Computed values

Compound  Case  Method  Remark  Result
NH2/NH-terminated β-Si3N4(0001) (6.0 NH2 nm⁻², 6.0 NH nm⁻²)  band of the antisymmetric N-H stretch of weakly hydrogen-bonded NH2 bonded to Hf and Si (one mode per cell) at the reacting site after the step N-H* + HfBr4 → N-HfBr3* + HBr, 1.5 nm² cell  DFT (PBEsol)  not checked against measurements; the product may have lower forms; rough, from few k-points  infrared intensity (per cell, summed over both in-plane directions) 140 km/mol
(001)-oriented polar orthorhombic Hf0.5Zr0.5O2 (space group Pca2_1) between short-circuited oxygen-terminated RuO2(100) electrodes  8 cation planes thick, ordered alloy, rutile RuO2 strained to fit the film, abrupt single-domain model, polarization counted from cubic fluorite, with 1/2 O removed and 1/2 F added for each outermost cation at its top interface, polarized toward the top interface  r2SCAN+rVV10  not checked against measurements; an electrode reconstructed  out-of-plane polarization in the film's middle as a share of the bulk's 71 %
all-amorphous HfO2-on-Al2O3 stack  Hf atom (bonded to 6 O at 2.10 to 2.57 Å; 1.9 Å from the defect's centre; 3.8 Å into the amorphous HfO2 from the interface) at an O vacancy (charge -2; spin moment 2 μB; 5.1 Å into the amorphous HfO2 from the interface) in a stack  HSE06 hybrid DFT  one small model of the interface; includes a wider rearrangement of the stack  intrinsic-atomic-orbital (IAO) charge of Hf (ground state) 1.11 e
fluorinated (-111) surface of monoclinic HfO2 with 18.3 F atoms per nm²  ligand transfer F* + SiBr4 → Br* + SiFBr3, which hands Br to a top Hf atom (originally bonded to 5 F and 3 O), 1.31 nm² cell  transition-state theory on r2SCAN+rVV10  this method missed its lab check on barriers; a higher saddle may lie on the way; a lower path may exist; the products lie above the transition state; the starting site has a lower form; the surface is metastable, as it has a lower form  log10 of the rate of crossing the barrier in s⁻¹ (from the gas at 1 Torr, per free site, 150 °C) -8.0; log10 of the rate of crossing the barrier in s⁻¹ (from the gas at 1 Torr, per free site, 250 °C) -6.4; log10 of the rate of crossing the barrier in s⁻¹ (from the gas at 1 Torr, per free site, 350 °C) -5.3; log10 of the rate constant of crossing the barrier in s⁻¹ (from the adsorbed state, 150 °C) -1.5; log10 of the rate constant of crossing the barrier in s⁻¹ (from the adsorbed state, 250 °C) 1.1; log10 of the rate constant of crossing the barrier in s⁻¹ (from the adsorbed state, 350 °C) 2.8
amorphous Ga-Zn oxide (Ga:Zn = 1:5)  O atom (neighbours Zn at 1.95 Å (which has 4 O), Zn at 1.97 Å (4 O), Zn at 1.99 Å (4 O), Zn at 2.01 Å (4 O); 2.16 Å from the defect) at an O vacancy (charge +2; the missing O was bonded to 4 Zn; nearest metals Zn at 2.1 Å, Zn at 2.4 Å, Zn at 2.5 Å, Zn at 2.5 Å and Zn at 3.0 Å)  HSE06 ΔSCF on r2SCAN geometries  not checked against measurements; a learned potential made the glass; without the cell's charged background, about 0.2 eV higher per unit of positive charge  core-level O 1s binding-energy shift (relative to its element's mean in the defect-free film) 0.34 eV
monolayer SiGeTe2 in the SnS structure, Si and Te on top, Ge and Te at the bottom  in a form with no polar shift, on the polar form's lattice  r2SCAN meta-GGA  not checked against measurements; the gap closes away from the polar form, so it's sensitive to the k-mesh; the gap closes, so it's sensitive to the k-mesh  energy relative to the polar form 211.10 meV per 4-atom cell
a Si dangling bond (backed by three C) with P in place of the Si near the interface of Al2O3 on 4H-SiC(0001)  0.9 Å into the 4H-SiC from interface 1, the Si face, (0001), of 4H-SiC against Al2O3  r2SCAN meta-GGA  one site in one model; one charge is only metastable; the same calculation in HSE06 missed its lab check  transition level above valence band of 4H-SiC (+2/+1) -0.42 eV; transition level above valence band of 4H-SiC (0/-1) 3.51 eV; transition level above valence band of 4H-SiC (0/-2) 3.30 eV; transition level above valence band of 4H-SiC (-1/-2) 3.09 eV
H3PO4-induced Si–N bond scission at the Si(NH2)2-NH unit of the silicon nitride model ring Si(NH2)2NH(SiH2NH)3 in water  3 further explicit waters, etchant at 1 mol/L, associative path  r2SCAN-D4/SMD//B3LYP-D4  this method missed its lab check; ωB97M-V's Si-N barriers are far below those from measured etch rates  Gibbs energy barrier at 25 °C (largest rise from the reactants or any minimum reached first) 36.3 kJ/mol; log10 of the Eyring rate per bond in s⁻¹ (25 °C, 1 mol/L of etchant) 6.4